First-principles data

| compound | space group | functional | magnetic moment [μ_B/atom] |
|---|---|---|---|
| monoclinic LiTlGeCl4 | Cc, #9 | r²SCAN | 0.00 |
| ZrSiC2 | P3m1 | r²SCAN | 0.00 |
| tetragonal ZnCo2F6 | P42/mnm, #136 | r2SCAN+U | 0.00 |
| CsLiMoO4 | F-43m | GGA-PBE | 0.00 |
| UNi | Fd-3m | r²SCAN | 0.99 |
| trigonal LiSrLaF6 | P3, #143 | r2SCAN+rVV10 | 0.00 |
| tetragonal Cr5Pt4Ge | P4/m, #83 | GGA-PBE | 0.00 |
| CsTeSe3 | P21/c | r2SCAN+rVV10 | 0.00 |
| tetragonal La2HgBi4 | P-4m2, #115 | r²SCAN | 0.00 |
| trigonal TiCrAs2 | P-3m1, #164 | r²SCAN | 0.00 |
| In(IO3)3 | R-3 | r2SCAN+rVV10 | 0.00 |
| RbTlCl2 | Fm-3m | HSEsol | 0.00 |